formula  symmetry  functional  result
KYHgCl6  P-31c  r2SCAN+rVV10  formation energy from the elements -1.98 eV/atom
Rh12Si5  I4/m  r²SCAN  400–700 nm absorption cross section per volume of a sphere in water in the small-particle limit 15 μm²/μm³; 700–1350 nm absorption cross section per volume of a sphere in water in the small-particle limit 3.8 μm²/μm³
Rb2BiPuTe4  P2/m  r2SCAN+rVV10  electron DOS mass m_de 7.9 m0; N_c at 300 K 5.5e+20 cm^-3; separation between the lowest conduction band and the next one of the same spin 0.12 eV; effective mass (holes) 0.66 m0; DOS effective mass m*_DOS (holes) 2.3 m0; effective density of states in the valence band at 300 K 8.5e+19 cm^-3
La2Y3Mg  P-1  r²SCAN  single-crystal elastic constant C45 2.9 GPa; single-crystal elastic constant C46 1.5 GPa; single-crystal elastic constant C56 -0.2 GPa